Computed values

monoclinic HfO2 [P2_1/c], Al–F defect pair (Al_Hf–F_O), charge +1, spin 1/2, on the O site with 3 Hf at a mean 2.08 Å, about C1 symmetry, nucleus: Al with 5 O at 1.84 to 2.00 Å, part of the defect, 2.91 Å from the atom with the most spin
functional: HSE06
remark: a lower, rearranged state exists
²⁷Al quadrupolar coupling constant: 10.1 MHz
quadrupole asymmetry parameter: 0.10
local spin population from Voronoi analysis: -0.004 electrons
atomic s spin population ρ_s (PAW sphere): -0.001 electrons
net p-electron spin within the atom's projector augmented-wave sphere: -0.001 electrons
atomic d spin population ρ_d (PAW sphere): -0.001 electrons

ZnInGaO4 [R3m], As dopant on a Zn site, ordered host, defect in charge state +1
functional: r2SCAN
As–O distance (5th nearest O atom): 2.57 angstrom
As–O stretching force constant for the 5th nearest O atom: 0.4 eV/Å²

otherwise H-covered Si(001)-2×1, reaction SnH4(g) → SnH3* + H* (dissociative adsorption) at the two atoms of one dimer (bare Ge and bare Ge), 2.36 nm² cell
functional: r2SCAN+rVV10
TS distance between the Sn and Ge atoms that become bonded: 3.18 angstrom
TS distance between the H and Ge atoms that become bonded: 1.68 angstrom
d(Sn–H) at the TS (bond cleaved): 1.97 angstrom
lower bound on the size of the imaginary frequency along the reaction coordinate at the TS: 80 cm^-1

diamond cubic Si [Fd-3m], substitutional Cl, charge +2, spin 1/2, about C2v symmetry, nucleus: Si with 4 Si at 2.35 to 2.36 Å, 5.68 Å from the atom with the most spin, mean of 2 alike
functional: r2SCAN on HSE06 geometries
local spin population from Voronoi analysis: 0.005 electrons

Cl-covered Ru(0001) (1.0 Cl atoms per nm² on the terrace), etch step *RuCl2 + *Cl → RuCl3(g) (the Ru is an adatom, and takes Cl from the terrace), 1.01 nm² surface cell
functional: r2SCAN+rVV10
remark: not checked against measurements; the open-shell product is less sure
reaction energy with the separated products as the final state: 6.23 eV
ΔE_des of the volatile product from its most stable adsorbed configuration located: 5.12 eV

gas-phase ion-pair formation e⁻ + TeMeCl → TeMe⁺ + Cl⁻ + e⁻
functional: r2SCAN-D4//ωB97X-D3(BJ)
remark: not checked against measurements
thermochemical threshold E_th(0 K): 7.37 eV

a-In-Zn-O (In:Zn = 1:3) containing an O_i defect, at a site where it rests at charge 0 as a peroxide ion, with O bonded to Zn at 1.94 Å, Zn at 2.08 Å, Zn at 2.15 Å, and O bonded to Zn at 1.99 Å, Zn at 2.14 Å, Zn at 2.29 Å
functional: HISS
remark: a learned potential made the glass; not checked against measurements, and a related check on crystals missed; one site in one model; includes a lasting rearrangement of the glass
trap depth E_c − E_t (0/-2): 0.91 eV
trap level E_t − E_v (0/-2): 2.07 eV

(101) surface of α-cristobalite SiO2 with a single-silanol density of 4.9 nm⁻², Cl atom (bonded to Sn; 4.5 Å above the adsorbate-free surface's top heavy atom) of intact adsorbed SnCl4, θ = 0.61 nm⁻²
functional: r2SCAN on r2SCAN+rVV10 geometries
Bader charge on Cl in the ground state: -0.54 e
final-state partial charge on Cl from Bader analysis, including the charge of the core hole: 0.13 e
gain in QTAIM electron population of the adsorbate due to the core hole (exaggerates the charge transfer): 0.06

SiO2/4H-SiC (polar faces, model 3), added C atom (bonded to 1 O at 1.36 Å, 1 C at 1.45 Å and 1 Si at 1.95 Å; 0.4 Å into the amorphous SiO2 from the interface at the C face (000-1) of 4H-SiC) at interstitial C (charge -1; spin moment 1 μB; 0.4 Å into the amorphous SiO2 from the interface at the C face (000-1) of 4H-SiC) in a stack
functional: HSE06
remark: one small model of the interface; a lower structure may be missing
IAO-derived net atomic charge q(C) in the ground state: -0.18 e

dissociative electron capture by gaseous HOBr to give OH + Br⁻
functional: ωB97M-V//ωB97X-D3(BJ)
remark: not checked against measurements
thermochemical threshold E_th(0 K): -1.20 eV

wurtzite-type AlN(0001) capacitor with Ti-terminated TiC(111) electrodes at zero bias, thickness 8 cation planes, B1-TiC strained in plane to the ferroelectric, atomically sharp interfaces, monodomain
functional: TASK on r2SCAN+rVV10 geometries
remark: the same calculation in r2SCAN+rVV10 missed its lab check; includes any change in the interface's bonding
n-type Schottky barrier for P away from the electrode relative to P toward it: -0.97 eV

Ti on Mo's site beside a vacancy of Te in free-standing monolayer 2H-MoTe2
functional: HSE06
remark: not checked against measurements
formation energy when neutral (from hcp Ti, bcc Mo and solid Te): 1.68 eV